DFT results

Within DFT-r2SCAN, Sc2AuS (Cmcm) is found to have a crystallographic density Dx of 6.871 g/cm3, an average nearest-neighbor distance of 2.622 angstrom, an a of 3.702 angstrom, a lattice parameter b of 21.23 angstrom, a lattice constant c of 3.922 angstrom and an average distance from the Au site to its 9 nearest neighbors of 2.871 angstrom. Within DFT-r2SCAN, the Ru-Co-Cu-Al compound Ru4CoCu3Al8 (Amm2, No. 38) is found to have a crystallographic density Dx of 6.984 g/cm3, an average nearest-neighbor distance of 2.527 angstrom, an a of 3.000 angstrom, a lattice parameter b of 5.875 angstrom, a lattice constant c of 23.47 angstrom and an average distance from the Co site to its 8 nearest neighbors of 2.512 angstrom. Within DFT-r2SCAN, Rh2CuAl4 (I4/mmm) is found to have a crystallographic density Dx of 6.309 g/cm3, an average nearest-neighbor distance of 2.504 angstrom, an a of 3.251 angstrom, a lattice constant c of 18.79 angstrom and an average distance from the Rh site to its 13 nearest neighbors of 2.782 angstrom. Within DFT-PBEsol, the Ce-V compound CeV2 (P6/mmm, No. 191) is found to have a crystallographic density Dx of 7.388 g/cm3, an average nearest-neighbor distance of 2.665 angstrom, an a of 4.317 angstrom, a lattice constant c of 3.369 angstrom and an average distance from the Ce site to its 14 nearest neighbors of 3.060 angstrom. the La-Au-Ag compound LaAu4Ag (F-43m, No. 216) was studied in DFT-r2SCAN, where its crystallographic density Dx equals 13.97 g/cm3, its average nearest-neighbor distance equals 2.939 angstrom, its a equals 7.893 angstrom and its average distance from the Au site to its 6 nearest neighbors equals 2.791 angstrom. Within DFT-PBEsol, KAuSe2O8 (P-1, No. 2) is found to have a crystallographic density Dx of 3.956 g/cm3, an average nearest-neighbor distance of 1.782 angstrom, an a of 4.377 angstrom, a lattice parameter b of 5.855 angstrom, a lattice constant c of 9.193 angstrom and an average distance from the Se site to its 4 nearest neighbors of 1.682 angstrom. Fe2CoGe (F-43m) (-2% biaxial strain in the (110) plane) was studied in DFT-PBEsol, where its crystallographic density Dx equals 9.264 g/cm3, its average nearest-neighbor distance equals 2.389 angstrom, its minimum distance from Co to its nearest neighbors equals 2.388 angstrom, its longest Co bond length in the first coordination shell equals 2.452 angstrom and its out-of-plane strain normal to (110) equals 1.631 %. the Zn-Ni compound ZnNi5 (P6/mmm, No. 191) was studied in DFT-r2SCAN, where its crystallographic density Dx equals 8.244 g/cm3, its average nearest-neighbor distance equals 2.380 angstrom, its a equals 4.568 angstrom, its lattice constant c equals 4.001 angstrom and its shortest interatomic distance involving Ni equals 2.284 angstrom.